[LDA] SnSSe (space group P21/m), sheet, 1 layer: electron affinity (EA) = 5.55 eV
[optB86b-vdW] Ir₂Rh₃NiAl₆ (space group Pmmm): calculated band-gap energy = 0.00 eV
[GGA-PBEsol] Hf3Ge2 (space group P4/mbm), (100) surface, 10.8 Å film (remark: doubtful: it includes the strain energy of another functional's geometry): γ_surf = 2.37 J/m^2
[MACE-MPA-0 (machine-learned potential)] Ag₃Pd (space group Pm3̄m): cell volume per atom = 17.2 Å3/atom
[GGA-PBE] antimony telluride, neutral Te vacancy (V(Te)) (3-fold site) in a sheet, in-plane strain εxx = εyy = -2%, 45 atoms per cell: ionization potential (IP) = 4.58 eV
[r²SCAN] c-boron nitride, (110) face, 3.8 Å thin film: average nearest-neighbor distance ⟨dNN⟩ = 1.482 Å, film thickness (nucleus to nucleus) = 2.618 Å, shortest interatomic distance = 1.451 Å
[PBE+D3(BJ)] In₃GaSeS₃ (space group Pm): crystallographic density Dx = 4.745 g cm⁻³, average nearest-neighbor distance ⟨dNN⟩ = 2.485 Å, unit cell dimension a = 6.672 Å, length of lattice vector b = 3.836 Å, unit cell dimension c = 8.361 Å, interaxial angle β in the conventional cell = 105.5 °
[r²SCAN+D3(BJ)] Cd2ZnS2Se (space group I-4m2), (100) surface, 8.1 Å film: electron affinity (EA) = 3.97 eV